First-principles data

| formula | symmetry | case | theory | remark | result |
|---|---|---|---|---|---|
| FeIrGa(101̄0) surface | P6̄2m | film thickness 4.1 Å | DFT-HSE06 | - | net magnetization 1.30 μ_B/atom |
| BaWFeP₂(100) surface | I4̄m2 | film thickness 3.8 Å | DFT-r2SCAN | - | density of states within about 0.2 eV of the Fermi energy 0.496 states/eV per atom; spin polarization near the Fermi level 16.07 %; highest spin magnetic moment among all atomic sites 2.560 μ_B |
| Y₂Pt₆Si(0001) surface | R3̄m | film thickness 11.5 Å | AM05 | doubtful: it includes the strain energy of another functional's geometry | surface energy γ 1.17 J/m^2 |
| Ta₂Nb₂As₅P₃ | Cm | neutral native As interstitial, relative to the pure elements, supercell of 36 atoms | DFT-PBEsol | doubtful: a label or description may not fit the structure that was computed | E_form 3.96 eV |
| Zn-kapellasite (H₆Cu₃ZnO₆Cl₂) | - | neutral H monovacancy, relative to the pure elements, supercell of 36 atoms | DFT-r2SCAN | - | E_form 2.27 eV |
| Ba4Zn3F14 | P-62m | - | SevenNet-0+D3(BJ) (machine-learned potential) | - | heat of formation -3.23 eV atom⁻¹ |
| MgTl₂SiSe₄ | I4̄2m | P-on-Se substitution, on 1 of 16 sublattice sites | DFT-r2SCAN | - | substitution energy 2.39 eV |
| Al₄PAs₂Sb(100) surface | I4̄2m | film thickness 5.7 Å | DFT-r2SCAN | - | calculated E_gap 0.87 eV |
| MgCdHg₂S₄ | I4̄2m | Tl-on-Cd substitution, on 1 of 8 sublattice sites | AM05 | doubtful: the moment doesn't fit the electron count, so bands are partly filled on this k-mesh | M_tot per cell 0.750 μ_B; highest spin magnetic moment among all atomic sites 0.145 μ_B |
| Au₄GaSnSb₂ | I4/mmm | neutral Sb on the Au site (next to 1 Ga, 4 Sb and 1 Sn), relative to the pure elements, supercell of 32 atoms | DFT-PBEsol | doubtful | E_form 0.16 eV |
| BaMg₂Ag₂Ga₂(101̄1) surface | R3̄m | film thickness 11.6 Å | BLYP | - | workfunction 2.76 eV |
| CdZn₆S₇ | R3m | Hg-on-Zn substitution (site 2 of 6), on 1 of 18 sublattice sites | DFT-r2SCAN | - | substitution energy 1.62 eV |
| ScMnRh₂(110) surface | Fm3̄m | film thickness 4.4 Å | DFT-HSE06 | - | calculated E_gap 0.00 eV |
| perovskite SrIrO₃(001) surface | Pnma | film thickness 8.3 Å | DFT-r2SCAN | - | surface energy γ 1.36 J/m^2 |
| Sr₂Ag₅Al₃ | C222 | Li-on-Ag substitution (site 4 of 4), on 1 of 15 sublattice sites | DFT-r2SCAN | - | density of states within about 0.4 eV of the Fermi energy 0.323 states/eV per atom |
| InGa₂Al₃Sb₆ | Pm | Zn-on-Ga substitution (site 1 of 2), on 1 of 8 sublattice sites | DFT-r2SCAN | doubtful | substitution energy 0.45 eV |